Compound & Space group & System & Theory & Density of electronic states g(E) within roughly 0.2 eV on either side of the Fermi level [states/eV per atom] \\
\hline
NiMgZn$_5$ & P4/mmm, tetragonal & at the lattice parameters of NiAgZn$_5$ & r²SCAN & 0.344 \\